Calculated properties

RPBE predicts that a Si dangling bond (backed by two C and one N) near the interface of nitrided SiO2 on 4H-SiC(11-20) (0.6 Å into the 4H-SiC from interface 1, total charge 0, reaction: Si• + H2 → Si-H + H) (remark: one path at one site in one model; a doubtful saddle; no saddle lies above both ends; the same calculation in HSE06 missed its lab check) has a forward barrier of 0.67 eV and a reverse barrier of 0.00 eV.

RPBE predicts that a Si•(O₂Si) dangling bond near the Si(110)/SiO2 boundary (1.4 Å into the amorphous SiO2 from interface 1, total charge 0, reaction: Si-H → bare Si + H on a nearby anion) (remark: one path at one site in one model; the same calculation in HSE06 missed its lab check) has a forward barrier of 3.13 eV, a reverse barrier of 0.85 eV and a reaction energy (final less initial state) of 2.27 eV.

r2SCAN gives a Si dangling bond back-bonded to three O atoms near the interface of SiO2 on Si0.75Ge0.25(001) strained to Si (3.6 Å into the amorphous SiO2 from interface 2, total charge 0, reaction: Si-F + H2O → Si-OH + HF) (remark: one path at one site in one model; not checked against measurements) a forward barrier of 1.28 eV.